crystal, symmetry, case, method, remark, result
V3Co7, C2/m, "Cr substitutional on vanadium (Cr(V)) (next to 12 Co), 1 in every 9 substituted", DFT (r2SCAN), -, DOS near E_F (about ±0.4 eV) 0.946 states/eV per atom
TaSi2, P3_212, "Ir substitutional on Ta (Ir(Ta)), 1 in every 9 substituted", DFT (r2SCAN), -, DOS near E_F (about ±0.4 eV) 0.255 states/eV per atom
bcc V, -, "substitutional Ag (Ag(V)), 1 in every 54 substituted", hybrid DFT (HSE06), -, DOS near E_F (about ±0.4 eV) 1.109 states/eV per atom
Heusler-type Mn3Si, -, "Pd substitutional on Si (Pd(Si)), 1 in every 8 substituted", SOGGA, -, DOS near E_F (about ±0.4 eV) 1.321 states/eV per atom; spin polarisation in the vicinity of the Fermi level 31.62 %; total spin magnetic moment of the cell 55.2 Bohr magnetons; maximum atom-resolved spin moment 2.793 Bohr magnetons
Au2In, Cmc2_1, "Cd substitutional on In (Cd(In)), 1 in every 12 substituted", hybrid DFT (HSE06), -, DOS near E_F (about ±0.4 eV) 0.244 states/eV per atom
Pt3Cu2, R-3m, -, SCAN+rVV10, -, DOS near E_F (about ±0.4 eV) 0.789 states/eV per atom
WAl5, C2/c, "Hf substituting for W, 1 in 6", hybrid DFT (HSE06), -, DOS near E_F (about ±0.4 eV) 0.182 states/eV per atom
Zr2Ta2MoC5, Cm, "P substitutional on C (P(C)) (next to 6 Ta), 1 in every 15 substituted", HISS+SOC, -, DOS near E_F (about ±0.4 eV) 0.266 states/eV per atom
Hf2ZrC2, R-3m, "Nb substitutional on Zr (Nb(Zr)), 1 in every 7 substituted", rev-vdW-DF2, -, DOS near E_F (about ±0.4 eV) 0.471 states/eV per atom
SnGe4Si, Pm, "neutral Sn vacancy defect (Vac(Sn)) (next to 4 Ge), 24 atoms per supercell", DFT (LDA), -, DOS near E_F (about ±0.4 eV) 0.183 states/eV per atom
L12 PdCu3, Pm-3m, "Zr substituting for Pd, 1 in 8", r2SCAN+D3(BJ)-ATM, -, DOS near E_F (about ±0.4 eV) 0.371 states/eV per atom
Mg5PdZn2, Fmmm, "Au substituting for Pd, 1 in 8", DFT (r2SCAN), -, DOS near E_F (about ±0.4 eV) 0.300 states/eV per atom
Ta2WMoSe8, P-6m2, -, rVV10, -, DOS near E_F (about ±0.4 eV) 0.398 states/eV per atom
AgMnTiS4, Imma, "Cu substitutional on Ag (Cu(Ag)), 1 in every 4 substituted", DFT (r2SCAN), -, DOS near E_F (about ±0.4 eV) 0.340 states/eV per atom; total spin magnetic moment of the cell 0.005 Bohr magnetons; maximum atom-resolved spin moment 3.598 Bohr magnetons
Nb2W2MoC5, P3m1, "neutral Mo vacancy defect (Vac(Mo)), 40 atoms per supercell", DFT (r2SCAN), -, DOS near E_F (about ±0.4 eV) 0.377 states/eV per atom
Sr2Pd4PSb3, P-4m2, "Bi substitutional on Sb (Bi(Sb)) (4-fold site), 1 in every 12 substituted", DFT (r2SCAN), -, DOS near E_F (about ±0.4 eV) 0.458 states/eV per atom
Ti4Ag3Au5, Imm2, -, OFR2, -, DOS near E_F (about ±0.4 eV) 0.436 states/eV per atom
Ta5Nb3W8, Cmm2, "Hf substitutional on Ta (Hf(Ta)) (site 5 of 5), x_Hf = 6.67%", DFT (r2SCAN), -, DOS near E_F (about ±0.4 eV) 0.773 states/eV per atom
Ba2AuAg3Sn4, P-4m2, "neutral Ba vacancy defect (Vac(Ba)), 30 atoms per supercell", hybrid DFT (HSE06), -, DOS near E_F (about ±0.4 eV) 0.431 states/eV per atom
HfPd14Al, P4/mmm, "neutral C in an interstitial position (C(i)), 32 atoms per supercell", DFT (LDA), -, DOS near E_F (about ±0.4 eV) 0.851 states/eV per atom
Y8GaSb3Te4, R-3m, "neutral Ga-on-Sb antisite (Ga(Sb)), 32 atoms per supercell", DFT (r2SCAN), -, DOS near E_F (about ±0.4 eV) 0.276 states/eV per atom
2H-NbSe2, -, "Ru substitutional on Nb (Ru(Nb)), 1 in every 8 substituted", rVV10, "doubtful: the average over energy may be far from the value at the Fermi level itself, and can even change the other way", DOS near E_F (about ±0.4 eV) 0.475 states/eV per atom
L12 ScIr3, Pm-3m, "Hf substitutional on Sc (Hf(Sc)), 1 in every 8 substituted", DFT (r2SCAN), -, DOS near E_F (about ±0.4 eV) 0.869 states/eV per atom
Sc2IrAg, P4/mmm, "Ru substituting for Ir, 1 in 8", DFT-PBEsol, -, DOS near E_F (about ±0.4 eV) 0.612 states/eV per atom
Pt2Au13, P-1, "neutral O in an interstitial position (O(i)), 30 atoms per supercell", hybrid DFT (HSE06), -, DOS near E_F (about ±0.4 eV) 0.255 states/eV per atom
CaCu2O3, Pmmn, "Au substitutional on Cu (Au(Cu)), 1 in every 16 substituted", DFT (LDA), "doubtful: the cells may differ in a second way, such as a distortion that only some of them made, so their differences needn't come from the stated change", DOS near E_F (about ±0.4 eV) 0.262 states/eV per atom
NbVP, P31m, -, TM, -, DOS near E_F (about ±0.4 eV) 0.641 states/eV per atom
A15 Mo3Al, Pm-3n, "Ge substitutional on Mo (Ge(Mo)), 1 in every 24 substituted", MS-PBEl, -, DOS near E_F (about ±0.4 eV) 0.497 states/eV per atom
LaPd6Te2, Cm, "neutral Pd-on-Te antisite (5-fold site), 36-atom cell", DFT-PBEsol, -, DOS near E_F (about ±0.4 eV) 0.525 states/eV per atom
Nb2Pd, P4/nmm, "vanadium substitutional on Nb (next to 13 Nb and 1 Pd), 1 in every 16 substituted", DFT-PBEsol, -, DOS near E_F (about ±0.4 eV) 0.834 states/eV per atom
Pd7Au6Sn3, P4/mmm, "neutral Au-on-Sn antisite (next to 4 Au and 8 Pd), 32-atom cell", HISS, -, DOS near E_F (about ±0.4 eV) 0.240 states/eV per atom
Ca4Sn2N, I4_1/amd, "P substitutional on N (P(N)), 1 in every 4 substituted", DFT-PBEsol, -, DOS near E_F (about ±0.4 eV) 0.485 states/eV per atom